DFT results

Na₂(BH₄)Br (No. 88) / HSE06 / theoretical band gap 6.78 eV
NaLi₅MgTe₄ (No. 15) / HSE06 / theoretical band gap 3.36 eV
Sr₂CdS₃ (No. 62) / G0W0 with spin-orbit coupling / theoretical band gap 3.87 eV
MnFe₄Co₆Si (No. 12) / r2SCAN / theoretical band gap 0.00 eV